Relaxed structures from a DFT study of Ga on C's site at the intrinsic stacking fault on (111) in C (Fd-3m)

They can include metastable forms, forms that only their symmetry keeps from distorting, and reference structures, such as a clean host or a free molecule. Many lattices were held, and may come from another functional. Learned potentials proposed many of the starting structures, and made any amorphous part.

A periodic cell with the fault and a point defect at one site (263 C and 1 Ga atoms), relaxed in r2SCAN:
264
Lattice="7.5537 -4.3611 0 0 8.7223 0 0 0 22.6721" pbc="T T T"
C 3.778 -2.181 1.511
C 6.296 -2.181 1.512
C 0.001 -0.001 1.511
C 2.519 -0.001 1.511
C 5.037 0 1.511
C 1.26 2.18 1.511
C 3.778 2.18 1.511
C 6.296 2.18 1.511
C 0.001 4.36 1.511
C 2.519 4.36 1.511
C 5.037 4.361 1.511
C 1.26 6.541 1.512
C 5.036 -2.908 2.024
C 1.26 -0.728 2.024
C 3.778 -0.727 2.023
C 6.296 -0.727 2.024
C 0.001 1.453 2.024
C 2.519 1.453 2.024
C 5.037 1.453 2.024
C 1.26 3.633 2.023
C 3.778 3.634 2.024
C 6.296 3.634 2.023
C 0.001 5.814 2.024
C 2.519 5.814 2.024
C 5.036 -2.908 3.562
C 1.26 -0.728 3.562
C 3.777 -0.727 3.56
C 6.295 -0.727 3.562
C 0.001 1.453 3.562
C 2.519 1.453 3.563
C 5.038 1.454 3.562
C 1.26 3.633 3.561
C 3.779 3.634 3.562
C 6.296 3.634 3.561
C 0.001 5.813 3.562
C 2.519 5.813 3.562
C 6.295 -3.635 4.074
C 2.519 -1.455 4.074
C 5.034 -1.453 4.073
C 1.26 0.726 4.075
C 3.779 0.727 4.074
C 6.296 0.726 4.076
C 0 2.908 4.074
C 2.52 2.908 4.074
C 5.039 2.908 4.074
C 1.26 5.085 4.074
C 3.778 5.087 4.076
C 0.001 7.267 4.074
C 6.294 -3.634 5.612
C 5.033 -1.452 5.611
C 7.553 -1.453 5.612
C 1.26 0.726 5.614
C 3.78 0.727 5.612
C 6.296 0.726 5.617
C 2.521 2.908 5.612
C 5.04 2.909 5.611
C 1.26 5.084 5.611
C 3.778 5.088 5.617
C 0.001 7.266 5.612
C 2.519 7.266 5.612
C 3.777 -2.181 6.129
C 6.288 -2.177 6.12
C 2.521 -0.002 6.124
C 5.036 0 6.129
C 1.26 2.183 6.124
C 3.785 2.184 6.12
C 6.297 2.18 6.129
C 0 4.36 6.129
C 2.519 4.36 6.129
C 5.037 4.361 6.129
C 7.552 4.359 6.124
C 1.26 6.533 6.12
C 3.776 -2.181 7.672
C 6.285 -2.175 7.652
C 2.523 -0.003 7.658
C 5.036 0.002 7.672
C 1.26 2.186 7.658
C 3.788 2.186 7.652
C 6.297 2.18 7.672
C 0 4.36 7.672
C 2.52 4.36 7.672
C 5.037 4.363 7.672
C 7.55 4.359 7.658
C 1.26 6.53 7.652
C 5.034 -2.905 8.183
C 7.532 -2.895 8.152
C 3.777 -0.726 8.187
C 6.292 -0.726 8.184
C 2.541 1.466 8.152
C 5.039 1.456 8.184
C 1.26 3.633 8.188
C 3.781 3.635 8.184
C 6.296 3.635 8.187
C 0.002 5.811 8.184
C 2.518 5.811 8.184
C 1.26 7.97 8.152
C 5.035 -2.905 9.728
C 7.543 -2.9 9.671
C 3.776 -0.726 9.735
C 6.293 -0.727 9.728
C 2.53 1.461 9.671
C 5.038 1.456 9.728
C 1.26 3.632 9.736
C 3.78 3.634 9.728
C 6.298 3.635 9.736
C 0.002 5.813 9.728
C 2.517 5.813 9.728
C 1.26 7.982 9.671
C 1.26 0.727 10.015
C 6.294 -3.627 10.247
C 7.548 -1.456 10.248
C 3.779 0.734 10.247
C 6.296 0.727 10.248
C 2.525 2.905 10.247
C 3.778 5.088 10.248
C 0.006 7.264 10.247
C 2.514 7.264 10.248
C 5.032 -1.451 10.253
C 5.041 2.91 10.253
C 1.26 5.083 10.253
C 5.026 -1.447 11.821
C 7.518 -1.427 11.831
Ga 1.26 0.727 11.796
C 3.82 0.746 11.83
C 6.296 0.727 11.816
C 2.556 2.934 11.831
C 5.047 2.914 11.821
C 7.551 2.862 11.83
C 1.26 5.076 11.821
C 3.778 5.088 11.816
C 6.254 5.107 11.83
C 2.523 7.223 11.831
C 6.275 -0.698 12.345
C 7.54 1.421 12.345
C 5.072 1.458 12.346
C 3.799 3.663 12.346
C 2.534 5.783 12.345
C 5.001 5.819 12.345
C 7.353 -2.791 12.44
C 3.776 -0.725 12.353
C 2.721 1.57 12.44
C 1.26 3.632 12.353
C 6.298 3.636 12.353
C 1.26 7.763 12.44
C 7.512 -2.883 13.938
C 3.775 -0.726 13.918
C 6.289 -0.717 13.915
C 7.551 1.443 13.915
C 2.562 1.478 13.938
C 5.049 1.455 13.915
C 1.26 3.631 13.918
C 3.785 3.644 13.915
C 6.299 3.636 13.918
C 2.523 5.804 13.915
C 5.025 5.817 13.915
C 1.26 7.946 13.937
C 5.034 -1.452 14.435
C 1.26 0.727 14.431
C 6.296 0.727 14.44
C 5.04 2.91 14.435
C 1.26 5.084 14.435
C 3.778 5.088 14.44
C 7.547 -1.442 14.452
C 3.792 0.727 14.452
C 2.527 2.919 14.452
C 7.549 2.895 14.452
C 6.282 5.089 14.452
C 2.525 7.256 14.452
C 5.037 -1.454 15.977
C 1.26 0.727 15.969
C 3.785 0.725 15.982
C 6.296 0.727 15.979
C -0.001 2.914 15.982
C 2.521 2.914 15.982
C 5.037 2.907 15.977
C 7.55 2.902 15.982
C 1.26 5.088 15.977
C 3.778 5.088 15.979
C 6.289 5.086 15.982
C 2.524 7.263 15.982
C 3.78 -2.182 16.495
C 6.294 -2.18 16.493
C 2.521 -0.001 16.489
C 5.04 -0.001 16.495
C 1.26 2.183 16.489
C 3.78 2.181 16.493
C 6.294 2.179 16.495
C 0.001 4.364 16.495
C 2.519 4.364 16.495
C 5.035 4.36 16.495
C 7.553 4.36 16.489
C 1.26 6.54 16.493
C 3.78 -2.182 18.032
C 6.296 -2.181 18.031
C 0.001 0 18.028
C 2.519 0 18.028
C 5.039 -0.001 18.032
C 1.26 2.18 18.028
C 3.779 2.18 18.031
C 6.295 2.18 18.032
C 0.002 4.363 18.032
C 2.519 4.362 18.032
C 5.036 4.36 18.032
C 1.26 6.541 18.031
C 5.037 -2.908 18.545
C 1.26 -0.727 18.542
C 3.779 -0.727 18.543
C 6.297 -0.727 18.545
C 0.001 1.453 18.542
C 2.519 1.453 18.542
C 5.037 1.453 18.545
C 1.26 3.634 18.543
C 3.778 3.634 18.545
C 6.296 3.634 18.543
C 0.001 5.815 18.545
C 2.519 5.815 18.545
C 5.037 -2.908 20.082
C 1.26 -0.727 20.081
C 3.778 -0.727 20.082
C 6.296 -0.727 20.082
C 0.001 1.453 20.081
C 2.519 1.453 20.081
C 5.037 1.453 20.083
C 1.26 3.634 20.082
C 3.778 3.634 20.082
C 6.296 3.634 20.082
C 0.001 5.815 20.083
C 2.519 5.815 20.083
C 6.296 -3.635 20.595
C 2.519 -1.454 20.594
C 5.037 -1.454 20.595
C 1.26 0.726 20.594
C 3.778 0.726 20.594
C 6.296 0.726 20.595
C 0.001 2.907 20.594
C 2.519 2.907 20.594
C 5.037 2.907 20.595
C 1.26 5.088 20.595
C 3.778 5.087 20.595
C 0.001 7.268 20.594
C 6.296 -3.635 22.133
C 2.519 -1.454 22.133
C 5.037 -1.454 22.133
C 1.26 0.726 22.132
C 3.778 0.726 22.133
C 6.296 0.726 22.133
C 0.001 2.907 22.133
C 2.519 2.907 22.133
C 5.037 2.907 22.133
C 1.26 5.087 22.133
C 3.778 5.087 22.133
C 0.001 7.268 22.133
C 3.778 -2.181 22.645
C 6.296 -2.181 22.645
C 0.001 -0.001 22.645
C 2.519 0 22.645
C 5.037 -0.001 22.645
C 1.26 2.18 22.645
C 3.778 2.18 22.645
C 6.296 2.18 22.645
C 0.001 4.36 22.645
C 2.519 4.36 22.645
C 5.037 4.361 22.645
C 1.26 6.541 22.645

A periodic cell with the fault and a point defect at one site (263 C and 1 Ga atoms), relaxed in r2SCAN:
264
Lattice="7.5537 -4.3611 0 0 8.7223 0 0 0 22.6721" pbc="T T T"
C 3.777 -2.181 1.509
C 6.296 -2.181 1.51
C 0.001 0 1.509
C 2.518 0 1.509
C 5.036 0 1.509
C 1.26 2.18 1.509
C 3.778 2.18 1.51
C 6.296 2.18 1.509
C 0.001 4.361 1.509
C 2.519 4.361 1.509
C 5.037 4.361 1.509
C 1.26 6.541 1.51
C 5.036 -2.908 2.021
C 1.26 -0.727 2.022
C 3.777 -0.727 2.02
C 6.295 -0.727 2.021
C 0.001 1.453 2.022
C 2.518 1.453 2.022
C 5.037 1.453 2.021
C 1.26 3.633 2.02
C 3.778 3.634 2.021
C 6.296 3.634 2.02
C 0.001 5.814 2.021
C 2.519 5.814 2.021
C 5.036 -2.907 3.559
C 1.26 -0.727 3.561
C 3.776 -0.726 3.557
C 6.295 -0.727 3.559
C 0.001 1.453 3.561
C 2.518 1.453 3.561
C 5.037 1.454 3.559
C 1.26 3.632 3.557
C 3.778 3.634 3.559
C 6.297 3.635 3.557
C 0.001 5.814 3.559
C 2.518 5.814 3.559
C 6.295 -3.635 4.072
C 2.519 -1.454 4.072
C 5.033 -1.452 4.069
C 1.26 0.727 4.076
C 3.778 0.727 4.072
C 6.295 0.727 4.073
C 0.001 2.907 4.072
C 2.519 2.907 4.072
C 5.04 2.909 4.069
C 1.26 5.083 4.069
C 3.778 5.088 4.073
C 0.001 7.268 4.072
C 6.294 -3.633 5.61
C 5.03 -1.45 5.604
C 7.552 -1.453 5.61
C 1.26 0.727 5.618
C 3.779 0.729 5.61
C 6.295 0.727 5.613
C 2.521 2.908 5.61
C 5.043 2.911 5.604
C 1.26 5.08 5.604
C 3.777 5.088 5.612
C 0.001 7.266 5.61
C 2.518 7.266 5.61
C 3.775 -2.18 6.125
C 6.283 -2.174 6.112
C 2.52 -0.001 6.129
C 5.035 0.002 6.125
C 1.26 2.182 6.129
C 3.79 2.188 6.112
C 6.298 2.181 6.125
C 0 4.359 6.125
C 2.519 4.359 6.125
C 5.038 4.363 6.125
C 1.26 6.527 6.111
C -0.001 8.721 6.129
C 6.273 -2.168 7.635
C 3.799 2.193 7.635
C 1.26 6.517 7.635
C 2.525 -0.003 7.669
C 5.035 0.004 7.667
C 7.551 -0.003 7.667
C 1.259 2.188 7.669
C 6.299 2.18 7.667
C 2.521 4.358 7.667
C 5.038 4.365 7.667
C 7.548 4.358 7.669
C 3.773 6.541 7.667
C 7.516 -2.885 8.16
C 3.778 -0.727 8.187
C 6.288 -0.721 8.181
C 2.557 1.476 8.16
C 5.045 1.458 8.181
C 1.26 3.635 8.187
C 3.785 3.64 8.181
C 6.295 3.634 8.187
C -0.001 5.805 8.181
C 2.52 5.805 8.181
C 5.028 5.819 8.181
C 1.26 7.951 8.16
C 7.359 -2.795 9.645
C 2.714 1.567 9.645
C 1.26 7.77 9.644
C 3.775 -0.725 9.73
C 6.273 -0.701 9.731
C 7.543 1.422 9.731
C 5.069 1.46 9.731
C 1.259 3.631 9.73
C 6.298 3.636 9.73
C 3.799 3.66 9.732
C 2.53 5.783 9.731
C 5.003 5.821 9.731
C 7.517 -1.428 10.246
C 3.818 0.746 10.246
C 2.556 2.933 10.246
C 7.55 2.862 10.246
C 6.254 5.107 10.246
C 2.522 7.224 10.246
C 5.026 -1.448 10.255
Ga 1.26 0.727 10.275
C 6.295 0.727 10.253
C 5.047 2.913 10.255
C 1.259 5.076 10.255
C 3.777 5.088 10.253
C 6.294 -3.628 11.829
C 5.033 -1.452 11.823
C 7.548 -1.456 11.829
C 3.778 0.734 11.829
C 6.295 0.727 11.823
C 2.524 2.905 11.829
C 5.039 2.91 11.824
C 1.259 5.085 11.823
C 3.777 5.088 11.823
C 0.006 7.265 11.829
C 2.513 7.265 11.829
C 1.259 0.727 12.049
C 3.776 -0.726 12.345
C 5.038 1.455 12.35
C 1.259 3.633 12.345
C 6.296 3.635 12.345
C 5.035 -2.907 12.35
C 7.545 -2.902 12.408
C 6.294 -0.725 12.35
C 2.527 1.459 12.408
C 3.779 3.636 12.35
C 0 5.813 12.35
C 2.519 5.813 12.35
C 1.259 7.985 12.408
C 5.033 -2.906 13.917
C 3.775 -0.725 13.917
C 6.292 -0.724 13.917
C 5.04 1.456 13.917
C 1.259 3.631 13.917
C 3.78 3.637 13.917
C 6.298 3.636 13.917
C 0 5.811 13.917
C 2.519 5.811 13.917
C 7.535 -2.896 13.953
C 2.538 1.465 13.953
C 1.259 7.973 13.953
C 5.034 -1.452 14.434
C 7.55 -1.448 14.448
C 3.785 0.728 14.448
C 6.295 0.727 14.435
C 2.523 2.913 14.448
C 5.039 2.909 14.434
C 7.552 2.901 14.448
C 1.259 5.085 14.434
C 3.777 5.088 14.435
C 6.288 5.089 14.448
C 2.521 7.262 14.448
C 1.259 0.727 14.46
C 2.523 -1.457 15.982
C 5.036 -1.453 15.976
C 1.26 0.727 15.986
C 3.782 0.725 15.982
C 6.295 0.727 15.976
C 0 2.913 15.982
C 2.519 2.913 15.982
C 5.037 2.908 15.976
C 7.55 2.904 15.982
C 1.26 5.088 15.976
C 3.777 5.088 15.976
C 6.29 5.086 15.982
C 3.779 -2.182 16.492
C 6.294 -2.18 16.491
C 2.521 -0.001 16.494
C 5.038 -0.001 16.492
C 1.259 2.183 16.494
C 3.779 2.182 16.491
C 6.294 2.18 16.492
C 0 4.363 16.492
C 2.519 4.363 16.492
C 5.034 4.36 16.492
C 7.552 4.36 16.494
C 1.26 6.54 16.491
C 3.779 -2.181 18.03
C 6.295 -2.18 18.03
C 2.52 -0.001 18.031
C 5.038 -0.001 18.03
C 1.26 2.182 18.031
C 3.778 2.181 18.029
C 6.294 2.18 18.03
C 0.001 4.363 18.03
C 2.519 4.363 18.03
C 5.035 4.36 18.03
C 1.26 6.541 18.03
C 0 8.722 18.03
C 5.037 -2.908 18.543
C 1.26 -0.727 18.542
C 3.779 -0.727 18.543
C 6.296 -0.727 18.543
C 0 1.454 18.542
C 2.519 1.454 18.542
C 5.036 1.453 18.543
C 1.26 3.635 18.543
C 3.777 3.635 18.543
C 6.295 3.634 18.543
C 0 5.815 18.543
C 2.519 5.815 18.543
C 5.037 -2.908 20.081
C 1.26 -0.727 20.08
C 3.778 -0.727 20.081
C 6.296 -0.727 20.081
C 0.001 1.454 20.08
C 2.519 1.454 20.08
C 5.036 1.453 20.081
C 1.26 3.635 20.081
C 3.777 3.634 20.081
C 6.295 3.634 20.081
C 0.001 5.815 20.081
C 2.519 5.815 20.081
C 6.296 -3.634 20.593
C 2.519 -1.454 20.593
C 5.037 -1.454 20.593
C 1.26 0.727 20.592
C 3.778 0.727 20.593
C 6.295 0.727 20.593
C 0.001 2.907 20.593
C 2.519 2.907 20.593
C 5.036 2.907 20.593
C 1.26 5.088 20.593
C 3.778 5.088 20.593
C 0.001 7.269 20.593
C 6.296 -3.635 22.131
C 2.519 -1.454 22.131
C 5.037 -1.454 22.131
C 1.26 0.727 22.13
C 3.778 0.727 22.131
C 6.296 0.727 22.131
C 0.001 2.907 22.131
C 2.519 2.907 22.131
C 5.036 2.907 22.131
C 1.26 5.088 22.131
C 3.778 5.088 22.131
C 0.001 7.269 22.131
C 3.778 -2.181 22.643
C 6.296 -2.181 22.644
C 0.001 0 22.643
C 2.518 0 22.643
C 5.037 0 22.643
C 1.26 2.18 22.643
C 3.778 2.18 22.644
C 6.296 2.18 22.643
C 0.001 4.361 22.643
C 2.519 4.361 22.643
C 5.037 4.361 22.643
C 1.26 6.542 22.644

A periodic cell with the fault and a point defect at one site (263 C and 1 Ga atoms), relaxed in r2SCAN:
264
Lattice="7.5537 -4.3611 0 0 8.7223 0 0 0 22.6721" pbc="T T T"
C 3.777 -2.181 1.506
C 6.294 -2.18 1.506
C 0.001 0 1.505
C 2.518 -0.001 1.506
C 5.035 0 1.504
C 1.259 2.181 1.506
C 3.777 2.18 1.506
C 6.296 2.181 1.506
C 0 4.361 1.506
C 2.518 4.36 1.504
C 5.037 4.361 1.506
C 1.259 6.541 1.506
C 5.036 -2.908 2.019
C 7.553 -2.907 2.018
C 3.777 -0.728 2.018
C 6.293 -0.726 2.017
C 2.518 1.454 2.019
C 5.037 1.454 2.018
C 1.259 3.635 2.018
C 3.778 3.635 2.018
C 6.297 3.635 2.017
C 0 5.815 2.019
C 2.518 5.812 2.017
C 1.259 7.994 2.018
C 5.036 -2.907 3.559
C 7.552 -2.907 3.556
C 3.777 -0.729 3.556
C 6.292 -0.725 3.554
C 2.518 1.454 3.558
C 5.038 1.454 3.555
C 1.258 3.636 3.556
C 3.779 3.636 3.556
C 6.298 3.636 3.554
C 0 5.815 3.559
C 2.518 5.811 3.554
C 1.259 7.993 3.555
C 6.295 -3.634 4.072
C 5.036 -1.454 4.072
C 7.547 -1.45 4.063
C 1.256 0.725 4.067
C 3.78 0.725 4.067
C 6.295 0.727 4.072
C 2.518 2.91 4.067
C 5.043 2.911 4.063
C 1.259 5.088 4.072
C 3.778 5.088 4.072
C 0.001 7.268 4.072
C 2.518 7.26 4.063
C 6.295 -3.634 5.615
C 5.036 -1.455 5.615
C 7.544 -1.448 5.595
C 1.254 0.724 5.603
C 3.782 0.724 5.603
C 6.296 0.728 5.615
C 2.518 2.913 5.603
C 5.046 2.913 5.595
C 1.259 5.088 5.615
C 3.778 5.088 5.615
C 0.001 7.268 5.615
C 2.518 7.257 5.595
C 6.294 -2.18 6.127
C 2.518 -0.026 6.096
C 5.038 -0.001 6.128
C 7.553 0.001 6.127
C 1.237 2.194 6.096
C 3.8 2.194 6.096
C 6.296 2.181 6.127
C 2.518 4.363 6.128
C 5.037 4.362 6.127
C 7.552 4.36 6.128
C 1.259 6.54 6.127
C 3.777 6.54 6.127
C 2.518 -0.012 7.617
C 1.249 2.187 7.617
C 3.788 2.186 7.617
C 3.778 -2.178 7.674
C 6.297 -2.182 7.674
C 5.04 -0.002 7.675
C 6.294 2.179 7.674
C 0.003 4.361 7.674
C 2.518 4.365 7.675
C 5.034 4.361 7.674
C 7.55 4.359 7.675
C 1.258 6.544 7.674
C 2.518 1.453 7.953
C 5.036 -2.907 8.19
C 7.553 -2.913 8.188
C 3.782 -0.725 8.188
C 6.301 -0.73 8.193
C 5.037 1.448 8.188
C 1.263 3.638 8.188
C 3.773 3.638 8.188
C 6.289 3.631 8.193
C 0 5.815 8.189
C 2.518 5.822 8.193
C 1.254 7.997 8.188
C 5.036 -2.907 9.736
C 6.305 -0.733 9.74
Ga 2.518 1.454 9.728
C 6.285 3.629 9.74
C 0 5.815 9.735
C 2.518 5.826 9.74
C 7.513 -2.923 9.75
C 3.811 -0.754 9.751
C 5.077 1.438 9.75
C 1.252 3.677 9.751
C 3.785 3.677 9.751
C 1.226 7.968 9.75
C 2.518 -1.452 10.269
C 5.056 -1.482 10.26
C 6.33 0.724 10.26
C 0.002 2.906 10.269
C 5.034 2.906 10.269
C 7.534 2.879 10.26
C 1.245 5.12 10.26
C 3.792 5.12 10.26
C 6.26 5.085 10.26
C 1.057 0.61 10.359
C 3.979 0.61 10.359
C 2.519 3.141 10.359
C 2.518 -1.451 11.834
C 5.043 -1.463 11.83
C 6.307 0.726 11.83
C 0.003 2.906 11.835
C 5.034 2.906 11.834
C 7.547 2.898 11.83
C 1.255 5.099 11.83
C 3.782 5.099 11.831
C 6.284 5.087 11.831
C 1.216 0.702 11.854
C 3.821 0.702 11.855
C 2.519 2.958 11.855
C 5.036 -2.907 12.359
C 7.54 -2.908 12.373
C 3.785 -0.739 12.373
C 6.299 -0.729 12.354
C 2.519 1.454 12.354
C 5.051 1.453 12.373
C 1.253 3.647 12.373
C 3.784 3.647 12.373
C 6.292 3.632 12.354
C 0.001 5.815 12.359
C 2.519 5.819 12.354
C 1.252 7.983 12.373
C 5.036 -2.907 13.921
C 7.548 -2.905 13.925
C 3.778 -0.734 13.925
C 6.294 -0.726 13.919
C 2.518 1.454 13.912
C 5.043 1.456 13.925
C 1.254 3.639 13.925
C 3.783 3.639 13.925
C 6.296 3.635 13.919
C 0 5.815 13.921
C 2.518 5.814 13.919
C 1.259 7.989 13.925
C 5.038 -1.455 14.44
C 7.552 -1.452 14.442
C 1.258 0.726 14.437
C 3.779 0.726 14.437
C 6.297 0.727 14.44
C 2.518 2.909 14.437
C 5.039 2.909 14.442
C 1.259 5.09 14.44
C 3.778 5.09 14.44
C 6.293 5.088 14.44
C -0.001 7.267 14.44
C 2.518 7.266 14.442
C 6.294 -3.635 15.976
C 5.037 -1.454 15.976
C 1.26 0.727 15.973
C 3.777 0.727 15.973
C 6.296 0.726 15.976
C -0.001 2.908 15.977
C 2.518 2.907 15.973
C 5.037 2.908 15.977
C 1.259 5.089 15.976
C 3.777 5.089 15.976
C 0 7.268 15.976
C 2.518 7.267 15.977
C 3.778 -2.181 16.489
C 6.295 -2.181 16.489
C 0 0 16.488
C 2.518 0 16.487
C 5.037 0 16.488
C 1.259 2.181 16.487
C 3.777 2.181 16.487
C 6.295 2.18 16.489
C 0.001 4.361 16.489
C 2.518 4.361 16.488
C 5.036 4.361 16.489
C 1.259 6.542 16.489
C 3.777 -2.181 18.027
C 6.295 -2.181 18.027
C 0 0 18.026
C 2.518 0 18.026
C 5.036 0 18.026
C 1.259 2.18 18.026
C 3.777 2.18 18.026
C 6.295 2.18 18.027
C 0.001 4.361 18.027
C 2.518 4.361 18.026
C 5.036 4.361 18.027
C 1.259 6.542 18.027
C 5.036 -2.908 18.54
C 1.259 -0.727 18.539
C 3.777 -0.727 18.539
C 6.295 -0.727 18.539
C 0 1.453 18.539
C 2.518 1.454 18.538
C 5.036 1.453 18.539
C 1.259 3.634 18.539
C 3.777 3.634 18.539
C 6.295 3.634 18.539
C 0 5.815 18.539
C 2.518 5.815 18.539
C 5.036 -2.908 20.077
C 1.259 -0.727 20.077
C 3.777 -0.727 20.077
C 6.295 -0.727 20.077
C 0 1.454 20.077
C 2.518 1.454 20.077
C 5.036 1.454 20.077
C 1.259 3.634 20.077
C 3.777 3.634 20.077
C 6.295 3.634 20.077
C 0 5.815 20.077
C 2.518 5.815 20.077
C 6.295 -3.634 20.589
C 2.518 -1.454 20.589
C 5.036 -1.454 20.589
C 1.259 0.727 20.589
C 3.777 0.727 20.589
C 6.295 0.727 20.589
C 0 2.907 20.589
C 2.518 2.907 20.589
C 5.036 2.907 20.589
C 1.259 5.088 20.589
C 3.777 5.088 20.589
C 0 7.268 20.589
C 6.295 -3.634 22.127
C 2.518 -1.454 22.128
C 5.036 -1.454 22.127
C 1.259 0.727 22.127
C 3.777 0.727 22.127
C 6.295 0.727 22.127
C 0 2.907 22.128
C 2.518 2.907 22.127
C 5.036 2.907 22.128
C 1.259 5.088 22.127
C 3.777 5.088 22.127
C 0 7.269 22.127
C 3.777 -2.181 22.64
C 6.295 -2.181 22.64
C 0.001 0 22.639
C 2.518 0 22.64
C 5.036 0 22.639
C 1.259 2.18 22.64
C 3.777 2.18 22.64
C 6.295 2.181 22.64
C 0 4.361 22.64
C 2.518 4.361 22.639
C 5.036 4.361 22.64
C 1.259 6.541 22.64
